Computed values

Formula & Symmetry & Theory & Result \\
\hline
MgCu2Se2 & P-3m1 & SevenNet-0 (machine-learned potential) & elastic stiffness coefficient c$_{44}$ 27.68 GPa; Poisson's ratio (Voigt–Reuss–Hill average) 0.334; longitudinal sound velocity v$_l$ (polycrystalline) 4.164 km/s; speed of sound (shear waves, polycrystal) 2.077 km/s; Θ$_D$ (elastic) 264.4 K \\
CsBaSrO$_6$I & R3, No. 146 & SevenNet-0 (machine-learned potential) & elastic stiffness coefficient c$_{44}$ 16.46 GPa; Γ-point frequency of the computational cell's topmost phonon branch 651.7 cm⁻¹; mixing energy relative to CsSr$_2$O$_6$I and CsBa$_2$O$_6$I in the R3 structure 4.183 meV per atom; Poisson's ratio (Voigt–Reuss–Hill average) 0.323; longitudinal sound velocity v$_l$ (polycrystalline) 3.960 km/s; speed of sound (shear waves, polycrystal) 2.026 km/s \\
MgYScAl & F$\bar{4}$3m, No. 216 & GGA-PBEsol & elastic stiffness coefficient c$_{44}$ 67.94 GPa; polarization-averaged intraband plasma energy 2.948 eV; product of resistivity and electron mean free path, averaged over directions 19.98 10⁻¹⁶ Ω m²; Poisson's ratio (Voigt–Reuss–Hill average) 0.236; longitudinal sound velocity v$_l$ (polycrystalline) 5.773 km/s; speed of sound (shear waves, polycrystal) 3.394 km/s \\
HfTiMoCu & P4mm, No. 99 & PET-OMat-S (machine-learned potential) & elastic stiffness coefficient c$_{44}$ 30.50 GPa; Poisson's ratio (Voigt–Reuss–Hill average) 0.367; longitudinal sound velocity v$_l$ (polycrystalline) 4.394 km/s; speed of sound (shear waves, polycrystal) 2.011 km/s; Θ$_D$ (elastic) 264.8 K \\